1. otherwise H-terminated Ge(110), reaction GeH3C4H9(g) → GeH2C4H9* + H* (dissociative adsorption) at two bonded surface atoms (bare Ge and bare Ge), periodic surface cell, 1.36 nm²: RPBE//r2SCAN+rVV10 (remark: not checked against measurements) adsorption energy of the reactant before it reacts (negative values mean binding) 0.25 eV, E(product) − E(separated reactants) -0.71 eV